Simulation summary

YCu4Al (space group F-43m) / r2SCAN / near-Fermi-level density of states (DOS, window half-width ≈ 0.2 eV): 0.112 states/eV per atom
CsCd4P3 (space group P4/mmm) / r2SCAN / harmonic mean of the directional hole effective masses: 0.315 m₀
Hf2VRh9 (space group P-3m1) / SevenNet-0 (machine-learned potential) / Hill shear modulus: 59.76 GPa / E_Hill: 164.7 GPa / ω_max(Γ) of the simulation cell: 193.6 cm⁻¹ / ΔE_mix vs. Pm-3m VRh3 and Pm-3m HfRh3: 2.038 meV/atom / Poisson's ratio (Voigt–Reuss–Hill average): 0.378 / polycrystalline longitudinal sound velocity: 4.955 km s⁻¹
NaLiCs2S2 (space group C2/m) / LDA / harmonic mean of the directional hole effective masses: 0.986 m₀